DFT results

Hg3ZnS4 (I-42m) | PET-MAD-S 1.6 (machine-learned potential) | lowest optical phonon at the zone centre (negative if imaginary): 24.14 cm⁻¹